Simulation summary

compound; space group; case; functional; remark; log10 of the vacancy concentration per host atom required to trap 50% of the O at 100 °C; log10 of the vacancy concentration per host atom required to trap 50% of the O at 400 °C; log10 of the vacancy concentration per host atom required to trap 50% of the O at 800 °C
cubic CNb; Fm-3m, No. 225; V_C–O complex; DFT-r2SCAN; not checked against measurements; -60.4; -33.0; -20.2